compound & space group & theory & remark & computed band-gap energy [eV] \\
\hline
Ho1 Ni1 Si1 & Pnma & DFT (PBE) & 4f levels left out & 0.00 \\